First-principles data

rev-vdW-DF2 gives SiI<sub>3</sub>_ad on the CoSi(100) facet terminated by both Co and Si and already bearing O adatoms at an areal density of 7.7 nm⁻² (1.17 nm² of surface per periodic cell) (remark: the surface itself rearranges; the layer rearranges into a lower form than its reference; the layer has a lower arrangement that the search missed) a shortest adsorbate-to-substrate I–Co bond distance of 2.62 angstrom, a shortest adsorbate-to-substrate I–Si bond distance of 3.08 angstrom, a shortest adsorbate-to-substrate Si–Co bond distance of 2.14 angstrom, a nearest-neighbor distance from adsorbate Si to surface Si of 2.82 angstrom and a maximum I–Si bond distance in the adsorbate of 2.78 angstrom.
rev-vdW-DF2 predicts that the HI adsorption complex on clean Co(0001) (molecularly adsorbed at 1.19 per nm²) (remark: at best metastable, as a reacted form is lower in r2SCAN+rVV10) has a shortest I(adsorbate)-Co(surface) bond length of 2.66 angstrom.